Computed values

CrPt2Cd (P4/mmm); r2SCAN; a: 2.847 Å; length of lattice vector c: 7.737 Å; theoretical density: 14.68 g/cm3; mean nearest-neighbour distance: 2.722 Å
NiO (Fm-3m), -0.8% biaxial strain in the (001) plane; PBEsol (remark: not the ground state); density of electronic states g(E) within roughly 0.2 eV on either side of the Fermi level: 0.890 states/eV per atom; average vF: 3.691 10⁵ m/s; electron spin polarization in an energy window around EF: -21.01 %; highest spin moment of any atom: 0.879 μB [measured: unstrained NiO (Fm-3m): ordered moment 2 μB (for Ni, bulk)]
SnGe4S2Te3 (Cm); SevenNet-l3i5 (machine-learned potential); E_form: -0.17 eV/atom
MgSb4O8 (P-1); r2SCAN; average volume per atom: 14.3 Å³/atom
C4H4P8 (P21/c); HSE06+D3(BJ); calculated band-gap energy: 0.00 eV
MgZnTe2O8 (P2); rSCAN; E_form: -1.60 eV/atom
AgAlSe2 (I4/mcm); PBEsol+D3(BJ) (remark: doubtful: it includes the strain energy of another functional's geometry); E_form: -0.38 eV/atom
MnOs6Ga (P-6m2), on the lattice of MnNi6Ga; r2SCAN+SOC; density of electronic states g(E) within roughly 0.2 eV on either side of the Fermi level: 0.734 states/eV per atom
Ga2F3 (C2/m), at 16 GPa; PBEsol; calculated lowest direct bandgap: 2.409 eV
Hf6Sn2As (P-62m); HSE06; E_form: -0.61 eV/atom
Nb3WFe2 (P4/mmm), spins ferromagnetic; LDA; density of electronic states g(E) within roughly 0.4 eV on either side of the Fermi level: 0.944 states/eV per atom; electron spin polarization in an energy window around EF: 25.46 %; highest spin moment of any atom: 1.090 μB
La2Cu3Sn6 (I4mm); PET-OMat-S (machine-learned potential); average volume per atom: 24.2 Å³/atom
alpha-NiMoO4 (C2/m), +2.4% biaxial strain in the (001) plane; MACE-MPA-0 (machine-learned potential); E_strain: 6.874 meV atom⁻¹; mean in-plane stress σ∥ (positive = tensile): 3.374 GPa
Ti3Ru2Fe (P4/mmm), at 3 GPa; r2SCAN; average volume per atom: 13.7 Å³/atom
CO2 (P42/mnm), started as P42/mnm; HISS (remark: doubtful: it includes the strain energy of another functional's geometry); energy difference ΔE with respect to the R-3c phase: -2.32 meV atom⁻¹
VPO5 (P4/nmm), started as P4/nmm; BEEF-vdW; bulk elastic modulus: 54 GPa
Au5Al3 (Cmmm), on the lattice of Pt5Al3; r2SCAN; mean nearest-neighbour distance: 2.633 Å; average first-shell bond length around the Au site: 2.768 Å
In3GaN4 (I-42m); PET-OMat-S+D3(BJ) (machine-learned potential); Voigt–Reuss–Hill shear modulus: 65.37 GPa; Young's modulus E in the Hill approximation: 169.1 GPa; single-crystal elastic constant C11: 188.6 GPa; single-crystal elastic constant C12: 111.0 GPa; single-crystal elastic constant C13: 110.4 GPa; single-crystal elastic constant C33: 185.6 GPa
SnC2N4 (Pn-3m); WC (remark: doubtful); conduction-band effective mass: 1.40 m₀
Sn2SiSe3S (Cm), Cm order with 39% unlike pairs; HSE06 (remark: doubtful: it relaxed to a cell whose proportions differ from the given one's by over 8%); average volume per atom: 32.9 Å³/atom
C3H7NO2Se (P212121); LDA; conduction-band effective mass: 2.38 m₀
Ta2TiWCo8 (P-4m2), at 8 GPa; vdW-DF; density of electronic states g(E) within roughly 0.4 eV on either side of the Fermi level: 1.499 states/eV per atom; electron spin polarization in an energy window around EF: -11.41 %; highest spin moment of any atom: 0.411 μB
Cs2Li2RhO4 (Immm); PBEsol; theoretical density: 5.265 g/cm3; mean nearest-neighbour distance: 2.149 Å; a: 3.487 Å; cell parameter along the b axis: 6.134 Å; length of lattice vector c: 13.17 Å; ⟨d⟩ from the Cs site to its 8 NNs: 3.133 Å
CdHfO3 (R-3), on the lattice of CaHfO3; HLE17; calculated lowest direct bandgap: 4.108 eV